KCsTe (P4/nmm, #129); MVS; hole effective mass (harmonic mean over directions) 1.723 m0
Li3Cl2At (Imm2); r2SCAN meta-GGA (remark: doubtful); hole effective mass (harmonic mean over directions) 0.854 m0